DFT results

Formula & Space group & Case & Functional & Density of states N(E) averaged over approximately E$_F$ ± 0.2 eV [states/eV per atom] & DOS spin polarization near E$_F$ [%] & Largest local spin magnetic moment μ$_{spin}$ [Bohr magnetons] \\
\hline
Co5 Pd1 & P$\bar{3}$m1, trigonal & at the lattice parameters of Ir$_5$Pd & LAK & 0.971 & -72.10 & 2.170 \\